Calculated properties

slab model of the tetragonal ZrO2 (112) surface (P42/nmc, free-standing, 8 cation layers), indices for (a, b, c) = (3.6, 3.6, 5.2) Å, 1 HCl(ads) per 37 Å² on each side
functional: r2SCAN on r2SCAN+rVV10 geometries
remark: not checked against measurements; the bare film is only metastable; it may have no barrier to the lower form; only metastable
average adsorption energy E_ads per HCl molecule, referenced to the clean slab (negative if favourable): -2.449 eV